Simulation summary

When CaPb4SSe4 (space group I4/m) is calculated with HSE06 (remark: doubtful: it includes the strain energy of another functional's geometry), the energy of mixing from CaPb4S5 and CaPb4Se5 in the I4/m structure is 3.106 meV/atom.